Within TASK, Sc on Hf's site near the interface of monoclinic HfO2(001) on amorphous SiO2 (m-HfO2, 1.1 Å from interface 2, 7×O coordination) (remark: one site in one model; a metastable level in HSE06; the same calculation in HSE06 missed its lab check) is found to have a trap energy above the monoclinic HfO2 valence band, 0/-1 transition of 0.50 eV.